Crystal & Space group & System & Functional & Remark & Result & observed \\
\hline
Nd7DySe8 & Fm-3m & - & r2SCAN+rVV10 & - & V/N 26 Å³/atom & - \\
inverse spinel Zn$_{2}$SnO$_{4}$ & P4$_{1}$22 & - & r2SCAN+rVV10 & - & conduction-band effective mass 0.25 m₀ & Zn2SnO4 (Fd-3m): electron mass = 0.23 m_e \\
Be$_{2}$Sn$_{2}$As$_{3}$P & C2 & - & r2SCAN+rVV10 & - & compression modulus 73 GPa & - \\
Al2Sn(BO3)2F2 & I41/amd & (101) surface & r²SCAN & - & surface energy 0.8 J m⁻² & - \\
Na$_{3}$PdAs$_{3}$ & Pnma & - & r²SCAN & - & theoretical density 4.13 g/cc; energy above the convex hull of competing phases 119 meV per atom; cohesive energy 2.71 eV/atom; electronic DOS g(E$_{F}$) 0.04 per eV per atom & - \\
Zn2Sn2As3P & C2 & - & r²SCAN & - & shear modulus 38 GPa; elastic modulus 94 GPa & - \\
La$_{8}$Hf$_{15}$Ir$_{16}$Cu & P$\bar{4}$m2 & - & PBEsol & - & V/N 22 Å³/atom & - \\
AgGe$_{32}$Si$_{31}$ & P$\bar{4}$3m & (110)-oriented surface & r²SCAN & - & surface energy 1.3 J m⁻² & - \\
V$_{2}$Mo$_{2}$O$_{11}$ & C2/c & - & r2SCAN+U & - & theoretical density 3.09 g/cc; energy above the convex hull of competing phases 74 meV per atom & - \\
Ca7ZnSc16Se32 & C2/m & - & r²SCAN & - & magnetic moment per atom 0.0 Bohr magnetons per atom & - \\
cesium magnesium tribromide & P6$_3$/mmc, No. 194 & - & HSE06 & - & theoretical energy band gap 5.5 eV & - \\
Al$_{3}$BC$_{3}$ & P6$_{3}$cm & - & r²SCAN & - & theoretical density 2.66 g/cc; energy above the convex hull of competing phases -31 meV per atom; cohesive energy 5.91 eV/atom & Al3BC3 (phase not stated): density = 2.58 g/cm³ (ceramic) \\
CsAuSiS$_{3}$ & C2/m & - & HSE06 & - & theoretical energy band gap 2.9 eV & - \\
Ta$_{4}$Nb$_{2}$C$_{5}$ & C2/m & O interstitial defect & LDA & - & interstitial oxygen binding energy 3.08 eV; ΔV on adding one O atom 2.3 Å³; net spin moment change of the simulation cell after inserting one oxygen atom 0.00 μB & - \\
half-Heusler ThNiSn & - & - & r2SCAN+rVV10 & - & shear modulus 54 GPa; elastic modulus 140 GPa & - \\
Pr$_{3}$SbO$_{7}$ & Cmcm & - & HSE06 & without spin-orbit coupling & N$_{v}$*K* (electrons, HSE06) 1; effective mass m* of electrons along the axis of smallest mass from the HSE06 hybrid functional 0.45 m₀; HSE06 electron effective mass along the heaviest direction 0.61 m₀; HSE06 minimum direct CB1–CB2 splitting near the CBM 1.15 eV; assured electron complexity factor (HSE06) 1; assured electron density-of-states effective mass (HSE06) 0.52 m₀ & - \\
Ca$_{2}$NCl & R$\bar{3}$m & - & HSE06 & - & theoretical energy band gap 3.5 eV & - \\
NdGaTe2 & P21/m & - & HSE06 & 4f levels left out & theoretical minimum direct band gap 1.36 eV; theoretical band gap with SOC 1.21 eV & - \\
NbGe$_{2}$ & P6$_{2}$22 & no spin & r²SCAN & - & formation energy per atom -0.3 eV/atom & NbGe2 (P6222): formation enthalpy = -20.8 kcal/mol (298 K) \\
dolomite-type MgSn(BO$_{3}$)$_{2}$ & - & - & an optimally tuned hybrid (PBE-based, with a spin-orbit correction) & - & theoretical difference between the minimum direct gap and the fundamental gap with the optimally tuned hybrid functional 0.08 eV & - \\
Sc$_{3}$ZnO & Pm$\bar{3}$m & (100)-oriented surface & the study of adsorption in BEEF-vdW (on RPBE's structures) & - & BEEF-vdW ensemble uncertainty in the H adsorption energy 0.12 eV & - \\
BaSrZnTeO$_{6}$ & F$\bar{4}$3m & (111)-oriented surface, another cut & r²SCAN & may be polar & surface energy 1.5 J m⁻² & - \\
CaNi2F6 & Pbcn & - & r²SCAN & - & magnetic moment per atom 0.0 Bohr magnetons per atom & - \\
MnPt$_{4}$Cu$_{3}$ & R$\bar{3}$m & - & r²SCAN & - & formation energy per atom -0.3 eV/atom & - \\